DFT results

magnesite (MgCO3) (R-3c), neutral oxygen vacancy, 40-site supercell, all Δμ = 0 relative to the elemental phases by LAK (remark: doubtful: it includes the strain energy of another functional's geometry) → defect formation energy 5.3 eV
MoWS3Se (P3m1), neutral tungsten antisite on the molybdenum site (next to 6 S), 36-site supercell, all Δμ = 0 relative to the elemental phases by DFT (LDA) (remark: doubtful: it includes the strain energy of another functional's geometry) → defect formation energy 0.2 eV